DFT results

pristine TiN(100) surface, etch step *NH + HCl(g) → Cl (on 1 Ti) + *NH-H (HCl splitting its H-Cl bond; once the site has reacted with 1 HCl), 1.16 nm² supercell by rev-vdW-DF2//r2SCAN+rVV10 (remark: not checked against measurements) => adsorption energy before reaction (negative if bound) -0.55 eV, reaction energy referenced to the separated reactants -0.45 eV
isolated slab with 8 metal-atom layers built from bulk ferroelectric Pca21 Hf$_{0.5}$Zr$_{0.5}$O$_{2}$ in the (110) orientation, bare slab in a 1×2 supercell, with c as the polar axis and Hf planes alternating with Zr planes by r2SCAN+rVV10 (remark: not checked against measurements) => mean Bader charge of the cations in cation layer 1, counted inward from the surface and averaged over the two faces 2.59 e, mean Bader charge of the cations in cation layer 2, counted inward from the surface and averaged over the two faces 2.66 e, mean Bader charge of the cations in cation layer 3, counted inward from the surface and averaged over the two faces 2.67 e, mean Bader charge of the cations in cation layer 4, counted inward from the surface and averaged over the two faces 2.67 e
indium gallium zinc oxide (space group #10), O$_{\mathrm{i}}$-H$_{\mathrm{i}}$ associate, no cation disorder, net spin moment 1 μB in charge state +2 and 0 μB in charge state +1, charge state +1 being a metastable configuration by DD-r2SCAN (remark: the pair isn't bound at some charges; one vibration describes it poorly; from an extrapolated curve; such values missed their lab check) => HR factor, q = +2, starting at the q = +1 geometry 30
clean NiSi(010) (Pnma setting, b the shortest axis), surface Si atom (bonded to 4 Ni and Si, and to C of the adsorbate; 0.1 Å above the adsorbate-free surface's top heavy atom) beside reacted CF3 (split into CF2 (on Si) and F (on Si)), θ = 0.89 nm⁻² by PBEsol ΔSCF on r2SCAN+rVV10 geometries (remark: its lab check passed, but had no case like this; the thin slab distorts; the surface is metastable, as it has a lower form; other products may be lower) => E$_{B}$(Si 2p3/2) (E$_{F}$ = 0, calibrated to one experimental line) 99.37 eV, Si 2p3/2 relative binding energy (substrate line set to zero) -0.40 eV
CH$_{3}$F on Ni-terminated δ-Ni$_{2}$Si(100), axes b < a < c by rev-vdW-DF2 (remark: this method missed its lab check on binding energies) => free energy of adsorption with harmonic vibrational contributions at 200 °C and 10 Pa 0.68 eV, free energy of adsorption with harmonic vibrational contributions at 300 °C and 10 Pa 0.88 eV, free energy of adsorption with harmonic vibrational contributions at 400 °C and 10 Pa 1.08 eV
monoclinic hafnium dioxide, H$_{\mathrm{i}}$-Mg$_{\mathrm{Hf}}$ associate, charge 0, spin 1/2, about C1 symmetry, nucleus: Mg with 6 O at 2.04 to 2.31 Å and 1 H at 2.09 Å, part of the defect, 2.56 Å from the atom with the most spin by HSE06 hybrid DFT (remark: this charge is never the stable one; the isotropic part lacks core polarization) => ²⁵Mg HFC principal component A$_{ii}$ (smallest in magnitude) 1.45 MHz, principal value of A(²⁵Mg) with the second-largest magnitude 2.19 MHz, largest-magnitude principal value of the ²⁵Mg hyperfine tensor 2.20 MHz
gaseous WO2(OEt)2, name: diethoxodioxotungsten by binary-encounter-Bethe (BEB) theory on Hartree-Fock orbitals with an ωB97M-V threshold (remark: not checked against measurements; Hartree-Fock's electronic state may differ from DFT's) => total ionization cross section at an incident electron energy of 100 eV 18.9 Å², total ionization cross section at an incident electron energy of 200 eV 15.9 Å², total ionization cross section at an incident electron energy of 500 eV 9.78 Å², total ionization cross section at an incident electron energy of 1000 eV 6.04 Å²
adsorbate-free c(4×4)β GaAs(001), reaction InCH3(g) → InCH3* (adsorption of a growth species), 1.28 nm² supercell by rev-vdW-DF2//r2SCAN+rVV10 (remark: not checked against measurements; a bond of the slab itself opens) => E$_{ads}$ (negative for exothermic adsorption) -1.42 eV
amorphous InGaO_x (In/Ga = 1/5), O atom (bonded to 3 Ga; 3.26 Å from the defect) at an O vacancy holding one H (charge -1; as H on metal; the missing O was bonded to 1 In and 3 Ga; nearest metals Ga at 1.5 Å, Ga at 2.1 Å, Ga at 2.1 Å, In at 2.3 Å and In at 3.5 Å) by HSE06 on r2SCAN geometries (remark: such values missed their lab check; a learned potential made the glass; metals trap two of the electrons, and in HSE06 such forms are almost never as stable as charge +1) => nuclear quadrupole coupling constant C_Q of ¹⁷O 5.35 MHz
pristine RuAl(110), C atom (bonded to 2 H, C and Al) of intact adsorbed AlEt3, θ = 1.00 nm⁻² by r2SCAN ΔSCF on r2SCAN+rVV10 geometries (remark: its lab check passed, but had no case like this) => E$_{B}$(C 1s) (E$_{F}$ = 0, calibrated to one experimental line) 283.40 eV
gaseous MoI5, name: molybdenum pentaiodide by r2SCAN-D4//ωB97X-D3(BJ) (remark: not checked against measurements; probably a little low, as the bonds to iodine come out too short) => vertical EA 3.20 eV, anion VDE 3.65 eV
rutile TiO2 with 1 Mg for Ti and 2 F for O in 8 formula units, lowest arrangement found, stress-free, space group C2/m by HSE06 on r2SCAN+rVV10 geometries (remark: not checked against measurements) => calculated E$_{g}$ 3.7 eV